Computed values

1. amorphous SiO2 with 4.1×10¹⁴ OH/cm², reaction O-H* + WF6 → O-WF5* + HF at a full inhibitor layer of bis(dimethylamino)dimethylsilane (bound by SiMe2(NMe2)2 + H* → SiC4H12N* + C2H7N; 2.1 per nm²), less one molecule per cell,, 1.45 nm² cell: r²SCAN+rVV10 (remark: not checked against measurements; one patch of a glass that a learned potential made; the reference layer relaxed to a lower form; the slab has a lower form) transition-state level, with the zero of energy at the separated reactants 0.41 eV, activation barrier relative to the adsorbed state 0.86 eV, transition-state destabilization by the inhibitor (positive if raised), inhibited minus uninhibited surface at their respective best sites 0.45 eV, reaction energy with the products still adsorbed, referenced to the separated reactants 0.15 eV, ΔE, separated reactants → separated products 0.41 eV